{"formula": "amorphous HfO₂ with 6.7 OH/nm²", "case": "those unreacted O-H bonds that were held in place (4 per cell) around the step O-H* + HfCl4 → O-HfCl3* + HCl, 1.2 nm² cell", "xc": "finite-field PBEsol", "remark": "not checked against measurements; one small patch, and a learned potential made the glass; each bond is taken as a local mode", "summed IR stretch intensity (before the step, E ⊥ surface) [km/mol]": 313}
{"formula": "amorphous SiO₂ with 4.1 OH/nm²", "case": "those unreacted O-H bonds that were held in place (4 per cell) around the step O-H* + SiCl4 → O-SiCl3* + HCl, 1.5 nm² cell", "xc": "finite-field PBEsol", "remark": "not checked against measurements; one small patch, and a learned potential made the glass; another conformer than in r2SCAN+rVV10; each bond is taken as a local mode", "summed IR stretch intensity (before the step, E ⊥ surface) [km/mol]": 33}
{"formula": "Si(110) with adsorbed H covering the rest of the surface", "case": "those unreacted Si-H bonds that were held in place (8 per cell) around the step SiH2Cl* → SiH* + HCl(g) (at two bonded surface atoms (Ge-SiH2Cl and Ge-H)), 1.3 nm² cell", "xc": "finite-field PBEsol", "remark": "not checked against measurements; the product may have lower forms; each bond is taken as a local mode", "total infrared stretching intensity after the reaction step, polarised perpendicular to the surface [km/mol]": 38}
{"formula": "amorphous InGaZnO₄ with 6.9 OH/nm²", "case": "those unreacted O-H bonds that were held in place (4 per cell) around the step O-H* + Si(OEt)4 → O-Si(OEt)3* + EtOH, 1.2 nm² cell", "xc": "finite-field PBEsol", "remark": "not checked against measurements; one small patch, and a learned potential made the glass; each bond is taken as a local mode", "summed IR stretch intensity (before the step, E ⊥ surface) [km/mol]": 59}